DFT results

Q: What does PBE0-D3(BJ) on r²SCAN+rVV10 geometries give for one HCl molecule in porous organosilicate glass (SiCOH) with two methyl groups to three Si (modelled as Si27C18O45H54) (at one cell's bottleneck, centred 2.37 Å from the nearest atom of the undisturbed glass, closest contact H to H 2.27 Å) (remark: not checked against measurements; the glass is a bond-switching model; a lower path may be missing)?
A: The activation energy of permeability (peak of the lowest-barrier path across the glass, gas-phase reference) is -0.26 eV and the Ea for diffusion (highest transition state on the easiest route through the glass vs. the most stable site) is 0.18 eV.

Q: What does harmonic transition-state theory on rev-vdW-DF2 give for CH(ad) + O(ad) → C(ad) + OH(ad) on (211)-oriented Ir (remark: this method missed its lab check on barriers)?
A: The log10 of the forward rate constant in s⁻¹ at 200 °C, per site at unit coverages is -0.4, the log10 of the forward rate constant in s⁻¹ at 300 °C, per site at unit coverages is 1.9, the log10 of the forward rate constant in s⁻¹ at 400 °C, per site at unit coverages is 3.6 and the log10 kb (s⁻¹ per site, unit coverages) at 300 °C is 4.9.